rhombohedral LaKSSe [R3m], (11-20) surface, 10.8 Å slab | PBEsol | electron affinity (EA) 2.3 eV
orthorhombic lanthanum vanadite | PBEsol+DMFT (remark: not the ground state) | max. long-lived d moment (PM state) 1.886 μB | highest instantaneous on-site magnetic moment of the d electrons 2.122 μB
tetragonal Zr3Te [P4/mmm], P dopant on a Te site, 1/8 substitution | v2-sregTM | mean density of states in a window of roughly ±0.4 eV centred on E_F 0.907 states/eV per atom
orthorhombic PdCaAs2 [Cmcm], (001) surface, 9.3 Å slab | MS-B86bl | mean density of states in a window of roughly ±0.2 eV centred on E_F 0.527 states/eV per atom
tetragonal Fe2CaSiP [I4mm], neutral Si vacancy, periodic cell with 25 atoms | PBEsol+DMFT (remark: doubtful: the result may owe much to the strain of another method's geometry) | max. long-lived d moment (PM state) 1.528 μB | highest instantaneous on-site magnetic moment of the d electrons 2.166 μB
rhombohedral Ag3Pt3Te8 [R-3m], P dopant on a Te site (next to 1 Ag and 3 Pt), 1/16 substitution | HSE06 | mean density of states in a window of roughly ±0.4 eV centred on E_F 0.365 states/eV per atom
orthorhombic Ba3SiI2 [Fddd] | HSE06 | formation energy per atom -1.3 eV/atom
trigonal YSr2S3 [P-3m1], neutral Y vacancy, periodic cell with 24 atoms | HSE06 | mean density of states in a window of roughly ±0.4 eV centred on E_F 0.164 states/eV per atom
monoclinic Al7Co2Fe2 [C2/m], (010) surface, 7.4 Å slab | PBEsol | surface energy 2.2 J/m²
tetragonal In2CuAu9 [P4/mmm], Pt dopant on an Au site (site 3 of 4), 1/18 substitution | HSE06 (remark: doubtful) | energy of substitution -0.6 eV
CaAlSiH [P3m1], (11-20) surface, 10.3 Å film | LDA | calculated lowest direct band-gap energy E_dir 0.899 eV
monoclinic KCl2 [C2/m], (010) surface, 6.5 Å slab | LDA | calculated band gap 2.4 eV